formula	space group	method	result
Rb6 Se1 Te5	#157	hybrid DFT (HSE06)	density 3.617 g/cm³; mean distance to the nearest neighbour 3.177 Å; lattice constant a 9.920 Å; lattice constant c 6.625 Å; mean distance from Se to its nearest neighbour 2.583 Å; mean distance from Te to its nearest neighbour 2.749 Å
As9SeS5	Cm	rev-vdW-DF2	density 4.870 g/cm³; mean distance to the nearest neighbour 2.504 Å; lattice constant a 6.387 Å; lattice constant b 11.08 Å; lattice constant c 9.202 Å; β of the conventional cell 107.0 °
Ti6MoWSi8	Cmmm	DFT (r2SCAN)	density 5.698 g/cm³; mean distance to the nearest neighbour 2.567 Å; lattice constant a 7.037 Å; lattice constant b 8.746 Å; lattice constant c 7.498 Å; mean distance from Mo to its 12 nearest neighbours 2.753 Å
As1 Ba1 Ca1 P1 Sn1	#36	hybrid DFT (HSE06)	density 4.522 g/cm³; mean distance to the nearest neighbour 2.838 Å; lattice constant a 4.064 Å; lattice constant b 17.65 Å; lattice constant c 8.232 Å; mean distance from As to its 3 nearest neighbours 2.865 Å
In7 Pt4 Rh2 Sn1	#6	DFT (r2SCAN)	density 10.87 g/cm³; mean distance to the nearest neighbour 2.696 Å; lattice constant a 7.211 Å; lattice constant b 4.185 Å; lattice constant c 9.957 Å; β of the conventional cell 104.0 °
As1 Ba2 Bi1 Zn1	#11	hybrid DFT (HSE06)	density 5.681 g/cm³; mean distance to the nearest neighbour 2.782 Å; lattice constant a 8.000 Å; lattice constant b 4.705 Å; lattice constant c 10.12 Å; β of the conventional cell 106.7 °
Mo1 Nb1 Si1 V1	#40	DFT (r2SCAN)	density 7.603 g/cm³; mean distance to the nearest neighbour 2.502 Å; lattice constant a 4.950 Å; lattice constant b 6.879 Å; lattice constant c 6.873 Å; mean distance from V to its 14 nearest neighbours 2.840 Å
Pd5PtPb14	I4mm	DFT (r2SCAN)	density 11.87 g/cm³; mean distance to the nearest neighbour 2.924 Å; lattice constant a 10.01 Å; lattice constant c 10.13 Å; mean distance from Pt to its 9 nearest neighbours 2.992 Å; mean distance from Pd to its 9 nearest neighbours 2.979 Å
ordered Zn$_{0.5}$Cd$_{0.5}$SiAs$_{2}$	#5	hybrid DFT (HSE06)	density 4.866 g/cm³; mean distance to the nearest neighbour 2.409 Å; mean distance from Zn to its 4 nearest neighbours 2.496 Å; mean distance from Cd to its 4 nearest neighbours 2.617 Å
V2MnSn2Si4	C2	DFT (PBEsol)	density 6.470 g/cm³; mean distance to the nearest neighbour 2.520 Å; lattice constant a 4.672 Å; lattice constant b 8.370 Å; lattice constant c 6.649 Å; β of the conventional cell 90.37 °
Ga1 Se2 Y1	#160	DFT (r2SCAN)	density 4.988 g/cm³; mean distance to the nearest neighbour 2.940 Å; mean distance from Ga to its 6 nearest neighbours 3.084 Å
Cu2 Se1 Sn1 Te2	#36	DFT (r2SCAN)	density 5.968 g/cm³; mean distance to the nearest neighbour 2.512 Å; lattice constant a 12.73 Å; lattice constant b 7.266 Å; lattice constant c 6.979 Å; mean distance from Sn to its 4 nearest neighbours 2.726 Å
Ca1 In2 S2 Te2	#5	hybrid DFT (HSE06)	density 4.415 g/cm³; mean distance to the nearest neighbour 2.619 Å; lattice constant a 10.94 Å; lattice constant b 7.481 Å; lattice constant c 6.742 Å; β of the conventional cell 126.6 °
Al1 In5 P6	#146	hybrid DFT (HSE06)	density 4.412 g/cm³; mean distance to the nearest neighbour 2.473 Å; lattice constant a 7.119 Å; lattice constant c 20.24 Å; mean distance from P to its 4 nearest neighbours 2.523 Å
ordered Zn$_{0.5}$Cd$_{0.5}$SnSb$_{2}$	#82	DFT (PBEsol)	density 5.738 g/cm³; mean distance to the nearest neighbour 2.703 Å; lattice constant a 6.388 Å; lattice constant c 12.80 Å; mean distance from Zn to its 4 nearest neighbours 2.636 Å; mean distance from Cd to its 4 nearest neighbours 2.783 Å
Cu8 Ru1	#139	DFT (r2SCAN)	density 9.563 g/cm³; mean distance to the nearest neighbour 2.520 Å; lattice constant a 7.644 Å; lattice constant c 3.622 Å; mean distance from Cu to its 12 nearest neighbours 2.550 Å